{"compound": "PbRe2O6", "space_group": "P-31m", "method": "DFT-PBEsol", "net spin moment [μ_B/atom]": 0.20}